Calculated properties

According to DFT (r2SCAN), a (11-20)-oriented surface of Mg3SSe2 (space group P3m1) (thickness t = 4.1 Å) has an E_vac − E_CBM of 2.97 eV.

According to PBEsol+D3, Na3Cl2Br (space group P-6m2) (remark: without LO-TO splitting) has a maximum zone-center phonon frequency (no LO-TO splitting) of 249 cm-1.

At the r2SCAN+rVV10 level, TaWC (space group P3m1) shows a DOS near EF (about ±0.2 eV) of 0.319 states/eV per atom and an average vF of 6.957 10⁵ m/s.

According to DFT-LDA, I substituting for Se in WSeTe (space group P-6m2) (1 in 8) (remark: doubtful: it includes the strain energy of another functional's geometry) has a substitution energy E_sub of 1.11 eV.

At the MACE-MPA-0 (machine-learned potential) level, ordered Al0.5Ga0.5As (space group Cm) shows a mixing energy relative to GaAs and AlAs in the P63mc structure of -1.861 meV atom⁻¹.

At the DFT (PBE) level, a (010)-oriented surface of GaAl2PAs2 (space group Imm2) (thickness t = 12.0 Å) shows a computed band gap of 1.14 eV.

According to DFT-LDA, a (11-20)-oriented surface of NbAlN2 (space group P-3m1) (thickness t = 7.2 Å) has a DOS near EF (about ±0.2 eV) of 0.344 states/eV per atom.

According to DFT (PBEsol), a neutral O interstitial (O_i) in rutile RuO2 (periodic cell with 24 atoms) has a displacement d_max of the most displaced host atom of 0.682 angstrom.

According to rev-vdW-DF2, a neutral Sn interstitial (Sn_i) in alpha-SnO (space group P4/nmm) (supercell of 32 atoms, under oxygen-rich conditions) has a defect formation enthalpy ΔHf of 6.86 eV.

According to DFT (PBE), Y2GeSiO7 (space group Cm) (remark: doubtful) has a direction-averaged hole mass mh (harmonic mean) of 3.008 m_e.

At the DFT (PBEsol) level, Ge at the Ga position (Ge_Ga) in ordered In0.5Ga0.5N (space group P3m1) (1-in-9 replacement) shows a computed highest occupied to lowest unoccupied eigenvalue gap of 0.000 eV.

At the HSE06@PBE level, BaSrNF (space group R3m) shows a computed band gap of 2.65 eV.

At the DFT (PBEsol) level, the (10-11) surface of 3R-CaSi2 (space group R-3m) (6.5 Å film) shows a workfunction of 3.98 eV.

According to DFT (r2SCAN), neutral antisite Hg on the Mg sublattice (Hg_Mg) (8-fold site) in ordered Mg0.625Hg0.375 (space group P6_3/mcm) (supercell of 32 atoms, under mercury-rich conditions) has a defect formation enthalpy ΔHf of 0.14 eV.

At the DFT (PBEsol) level, the (110) surface of MnPtAs (space group F-43m) (8.4 Å film) shows a surface energy per unit area of 1.28 J m-2.

According to r2SCAN+D4, ordered Bi2S1.5Te1.5 (space group C2/m) (remark: doubtful: it includes the strain energy of another functional's geometry) has a ΔHf of -0.32 eV atom⁻¹.

According to DFT (PBEsol), a (100)-oriented surface of FeCoNi (space group I4mm) (thickness t = 4.9 Å) has a DOS near EF (about ±0.2 eV) of 1.209 states/eV per atom, a DOS spin polarization near EF of -69.38 % and a highest spin moment of any atom of 2.789 Bohr magnetons.

According to DFT (PBEsol), a (110)-oriented surface of zinc-blende BN (thickness t = 8.9 Å) has a surface energy per unit area of 3.20 J m-2.

According to DFT (PBE), the (11-20) surface of MgZrO3 (space group R3c) (8.0 Å film) has a computed band gap of 3.64 eV.

According to DFT (PBEsol), Mo at the W position (Mo_W) in HfWN2 (space group P-6m2) (1-in-9 replacement) has a unit-cell parameter a of 2.919 angstrom, a length of lattice vector c of 5.841 angstrom, an avg. dopant–NN distance (6 neighbors) of 2.160 angstrom and an atomic volume change ΔΩ/Ω0 of -0.067 %.

According to PET-OMAD-S (machine-learned potential), CdMg2ZnS3Se (space group Cm) has a ΔHf of -1.02 eV atom⁻¹.

According to DFT-LDA, a thin (0001)-oriented layer of CoCu2 (film thickness ~13 Å, {111}-oriented with respect to the parent cubic axes, Ag in place of the outermost Cu) has a workfunction of 5.30 eV.

At the PET-MAD-S 1.6+D3(BJ) (machine-learned potential) level, Sb2SSeTe (space group R3m) shows a ΔHf of -0.25 eV atom⁻¹.

At the DFT (r2SCAN) level, a neutral Ga monovacancy (V_Ga) (next to 4 P) in ordered GaP0.75As0.25 (space group Amm2) (periodic cell with 32 atoms) shows a mean outward NN displacement Δr around the defect of -0.032 angstrom and a displacement d_max of the most displaced host atom of 0.056 angstrom.